{"formula": "Cl5 Fr2 O1 Ta1", "sg": "No. 107", "xc": "DFT-r2SCAN", "average volume per atom [Å3/atom]": 32}
{"formula": "Pd2 V1 Zn1", "sg": "No. 123", "xc": "DFT-PBEsol", "average volume per atom [Å3/atom]": 14}